Simulation summary

Calculations on an F atom (bonded to S; one of 5 alike) of intact adsorbed SF6 on hydroxylated monoclinic ZrO2(-111), with 4.5 bridging OH per nm² (coverage 0.75 per nm²) with r²SCAN on r²SCAN+rVV10 geometries (remark: less sure, as electrons probably drifted into a level that the hole pulls down) yield a final-state partial charge on F from Bader analysis, including the charge of the core hole of 0.04 e and an adsorbate Bader electron gain in the core-hole state (overstates charge transfer) of 0.29.
Calculations on an F atom (bonded to C, and to Ru of the surface) of intact adsorbed CH2F2 on O(2×2)/Ru(0001) surface with hcp-site O at 1/4 ML coverage (at a coverage of 0.99/nm²) with r²SCAN on r²SCAN+rVV10 geometries yield a Bader atomic charge q(F) in the electronic ground state of -0.68 e, a final-state partial charge on F from Bader analysis, including the charge of the core hole of 0.00 e and an adsorbate Bader electron gain in the core-hole state (overstates charge transfer) of 0.25.
Calculations on F at a vacancy trap on the Ti sublattice of titanium monocarbide (TiC) (space group Fm-3m) (F environment: 5 Ti + 2 C, off-lattice host C) with DFT-r2SCAN yield a q_Bader(F) of -0.84 e and a QTAIM atomic basin volume of F of 9.8 Å³.
With r²SCAN on r²SCAN+rVV10 geometries, we obtain for an F atom (bonded to C; F-C 1.43 Å; one of 2 alike) of intact adsorbed hexafluorobutadiene on bare monoclinic HfO2(001) (coverage 0.95 per nm²) (remark: the surface is metastable, as it has a lower form; at best metastable, as a reacted form is lower; a bond of the surface opens) a Bader atomic charge q(F) in the electronic ground state of -0.64 e, a final-state partial charge on F from Bader analysis, including the charge of the core hole of 0.04 e, an adsorbate Bader electron gain in the core-hole state (overstates charge transfer) of 0.17 and an initial-state ΔBE(F 1s) range across like atoms (max − min) of 0.88 eV.
Calculations on fluorine in an interstitial position (F_i) in tantalum diboride (TaB2) (space group P6/mmm) (energetically preferred site, F with 1 neighboring B) with DFT-r2SCAN (remark: the real crystal is probably full of vacancies, unlike this ideal one) yield a q_Bader(F) of -0.90 e and a QTAIM atomic basin volume of F of 7.1 Å³.
Calculations on an F atom (bonded to W; one of 6 alike) of intact adsorbed WF6 on non-crystalline Si2N2O with 1.7 NH2, 3.4 OH and 3.4 NH terminations per nm² (at a coverage of 0.85/nm²) with r²SCAN on r²SCAN+rVV10 geometries (remark: one small patch, and a learned potential made the glass; the surface is metastable, as it has a lower form; a bond of the surface opens) yield a Bader atomic charge q(F) in the electronic ground state of -0.59 e and an initial-state ΔBE(F 1s) range across like atoms (max − min) of 0.65 eV.
Calculations on F on Se's site at the I2 stacking fault on (0001) in CdSe (space group P63mc) (charge +1) with DFT-r2SCAN yield a Q_Bader(F), site nearest the fault plane of -0.80 e, a d_NN(F), site closest to fault plane of 2.377 Å, a net atomic charge of F from Bader analysis, far from the fault of -0.80 e and a shortest interatomic distance to F at a site far from the fault of 2.373 Å.
With r²SCAN on r²SCAN+rVV10 geometries, we obtain for an F atom (in F5W; bonded to W; F-W 1.87 Å) of the adsorbed product of the step WF6 → WF5* + F* on bare GaAs(110) (coverage 0.74 per nm²) (remark: the product may have lower forms; less sure, as electrons probably drifted into a level that the hole pulls down) a final-state partial charge on F from Bader analysis, including the charge of the core hole of 0.04 e and an adsorbate Bader electron gain in the core-hole state (overstates charge transfer) of 0.66.
Calculations on the fluorine–nitrogen complex (F_O–N_O) in cubic scandium(III) oxide (charge 0, atom: F with 4 Sc at 2.15 to 2.33 Å and 4 O at 2.71 to 2.76 Å, part of the defect) with DFT-r2SCAN yield a ground-state q_Bader(F) of -0.84 e.
With DFT-r2SCAN, we obtain for the aluminum–fluorine complex (Al_Si–F_C) in 4H-silicon carbide (space group P63mc) (4H polytype, charge 0, on the C site with 4 Si at 1.89 Å and the Si site with 4 C at 1.89 to 1.90 Å, atom: F with 1 Si at 1.70 Å and 1 Al at 1.85 Å, part of the defect) a ground-state q_Bader(F) of -0.98 e.
Calculations on an extra F atom in amorphous TaN (in one cell, at the most stable site, with nearby atoms Ta 2.23, Ta 2.31, Ta 2.33 Å away) with DFT-r2SCAN (remark: a most stable site has a host atom moved to another place, and a lower one may have been missed; a learned potential made the glass) yield a Bader atomic charge q(F) of -0.80 e, an approximate partial atomic volume of fluorine of 1.3 Å³ and a largest displacement magnitude among host atoms (on N) of 1.83 Å.
Calculations on an F atom (bonded to Al of the surface; accepting an H bond from O) of reacted HF (split into F (on Al) and H2O (with OH from the slab, with no bond to the surface)) on hydroxyl-terminated alpha-Al2O3(0001) with 5.1 terminal and 5.1 bridging OH groups per square nanometer (at a coverage of 0.73/nm²) with r²SCAN on r²SCAN+rVV10 geometries (remark: other products may be lower) yield a Bader atomic charge q(F) in the electronic ground state of -0.86 e, a final-state partial charge on F from Bader analysis, including the charge of the core hole of 0.00 e and an adsorbate Bader electron gain in the core-hole state (overstates charge transfer) of 0.14.
With DFT-r2SCAN, we obtain for the fluorine–strontium complex (F_O–Sr_La) in rhombohedral lanthanum aluminum oxide (charge 0, atom: F with 2 Al at 2.01 to 2.02 Å, 1 Sr at 2.54 Å and 3 La at 2.75 to 2.91 Å, part of the defect) a ground-state q_Bader(F) of -0.91 e.
With r²SCAN on r²SCAN+rVV10 geometries, we obtain for an F atom (bonded to 2 Ti of the surface) of reacted F2 (split into 2 × F (on Ti)) on chlorinated rutile TiO2(110), with 2.6 terminal Cl and 2.6 bridging Cl per nm² (at a coverage of 0.87/nm²) (remark: other products may be lower) a Bader atomic charge q(F) in the electronic ground state of -0.70 e, a final-state partial charge on F from Bader analysis, including the charge of the core hole of -0.01 e and an adsorbate Bader electron gain in the core-hole state (overstates charge transfer) of 0.29.
Calculations on an F atom (bonded to La of the surface; accepting 2 H bonds from O) of reacted ClF3 (split into ClF2 (on La) and F (on La)) on hydroxylated (0001) surface of hexagonal La2O3 with 10.0 OH groups per nm² (at a coverage of 0.83/nm²) with r²SCAN on r²SCAN+rVV10 geometries (remark: one of several forms of this termination; the surface is metastable, as it has a lower form; other products may be lower) yield a Bader atomic charge q(F) in the electronic ground state of -0.69 e.
Calculations on an extra F atom in amorphous Ir45Ta55 (in one cell, at the most stable site, with nearby atoms Ta 2.08, Ta 2.13, Ta 2.17 Å away) with DFT-r2SCAN (remark: a most stable site has a host atom moved to another place, and a lower one may have been missed; a learned potential made the glass) yield a Bader atomic charge q(F) of -0.80 e, an approximate partial atomic volume of fluorine of 0.0 Å³ and a largest displacement magnitude among host atoms (on Ir) of 2.67 Å.
With DFT-r2SCAN, we obtain for F trapped at a vacancy of Ta in Ta2AlC (space group P63/mmc) (F next to 3 Al and 1 Ta) a q_Bader(F) of -1.03 e and a QTAIM atomic basin volume of F of 11.7 Å³.
With r²SCAN on r²SCAN+rVV10 geometries, we obtain for an F atom (in F2S; bonded to S; one of 2 alike) of reacted SF4 (split into F2S (on Ge) and 2 × F (on Ge)) on clean (100) surface of germanium with p(2×2) ordering of buckled dimers (at a coverage of 0.78/nm²) (remark: other products may be lower) a Bader atomic charge q(F) in the electronic ground state of -0.64 e and an initial-state ΔBE(F 1s) range across like atoms (max − min) of 0.26 eV.